Computed values

1. tetragonal HgMgSe2 (No. 115): r²SCAN+rVV10 formation energy per atom -0.83 eV/atom